Simulation summary

When an O atom (bonded to 2 Ga and 2 Zn at 1.82 to 2.20 Å) in low-density a-InGaZnO4 model with ρ = 5.24 g·cm⁻³ (defect-free, quenched sample 8) is calculated with r2SCAN with semicore states (remark: such values missed their lab check; a learned potential made the glass), the quadrupole coupling C_Q of ¹⁷O is -2.84 MHz.